Calculated properties

amorphous InGaZnO4, O atom (bonded to 1 In, 1 Ga and 1 Zn; to 1 In, 1 Ga and 2 Zn without the defect; 2.98 Å from the defect) at an O vacancy (charge +2; the missing O was bonded to 1 In and 3 Zn; nearest metals Zn at 2.2 Å, In at 2.2 Å, Zn at 2.4 Å, Zn at 2.5 Å and Zn at 3.3 Å) | r²SCAN (remark: not checked against measurements; a learned potential made the glass; without the cell's charged background, about 0.2 eV higher per unit of positive charge; with the core hole its sign may differ) | initial-state chemical shift of the O 1s binding energy from its mean in the defect-free film 0.00 eV | O 1s binding energy shift without final-state effects, relative to the same atom in the absence of the defect 0.18 eV